Calculated properties

SOGGA predicts that Hg2Cd3S4Te in R3m (+1.5% biaxial strain in the (10-10) plane) has a mean atomic volume of 26.7 Å³ per atom.
GGA-PBEsol gives Al5B2P2As5 in R3m a mean atomic volume of 19.5 Å³ per atom.